r²SCAN+rVV10 run on MgCp2 adsorbed on hydroxylated wurtzite ZnO(10-10), with 3.0 terminal OH, 3.0 bridging OH and 3.0 H2O per nm², adsorbed without dissociation, 0.75/nm² (remark: partly dissociated, with a bond stretched by over 18%; the gap nearly closes, so it's sensitive to the cell and method; a bond of the surface opens) finished: q_ads (Bader, net) = 0.15 e, adsorption-induced change in vacuum level, ΔE_vac = 1.03 eV
r²SCAN+rVV10 run on CF on clean Ir(111), adsorbed without dissociation, 0.98/nm² finished: q_ads (Bader, net) = -0.34 e, work function change upon adsorption = 0.04 eV, size of the Hirshfeld-partitioned spin moment on the adsorbed species = 0.00 μ_B
rev-vdW-DF2 run on chd adsorbed on Al-terminated RuAl(100) precovered with 9.3 Al per nm², 1.07 nm² cell, chd: 1,3-cyclohexadiene finished: total net Bader charge summed over the adsorbate atoms = -1.32 e, adsorption-induced work function change = -0.36 eV, highest-frequency harmonic mode of the adsorbate = 3048 cm-1
r²SCAN+rVV10 run on SiH2I2 on clean W(110), adsorbed without dissociation, 0.88/nm² (remark: at best metastable, as a reacted form is lower in r2SCAN+rVV10) finished: q_ads (Bader, net) = -0.83 e, work function change upon adsorption = -0.38 eV
r²SCAN+rVV10 run on SF6 adsorbed on Si(100)-(2×1) with one OH and one H per dimer, all OH on the same side of the row, adsorbed without dissociation, 0.85/nm² (remark: at best metastable, as a reacted form is lower in r2SCAN+rVV10) finished: q_ads (Bader, net) = -0.03 e, adsorption-induced change in vacuum level, ΔE_vac = 0.00 eV
r²SCAN+rVV10 run on MoF6/m-HfO2(-111), hydroxylated (terminal OH: 2.3 nm⁻², bridging OH: 2.3 nm⁻², H2O: 2.3 nm⁻²), adsorbed without dissociation, 0.76/nm² (remark: a bond of the surface opens) finished: q_ads (Bader, net) = -0.67 e, adsorption-induced change in vacuum level, ΔE_vac = 0.60 eV
rev-vdW-DF2 run on RuH(PF3)2* on Ru(0001) (remark: a bond is so stretched that an adsorbate may be little more than its pieces; a ligand is bound by another atom than usual; some starts fell apart, so it may be short-lived) finished: total net Bader charge summed over the adsorbate atoms = -0.34 e, change in work function due to adsorption of one adsorbate per 1.02 nm² = 0.12 eV, highest-frequency harmonic mode of the adsorbate = 1084 cm-1
rev-vdW-DF2 run on Ta(NH)I4 adsorbed on N-terminated ε-TaN(10-11) finished: total net Bader charge summed over the adsorbate atoms = -1.08 e, change in work function due to adsorption of one adsorbate per 1.12 nm² = 0.64 eV, highest-frequency harmonic mode of the adsorbate = 3294 cm-1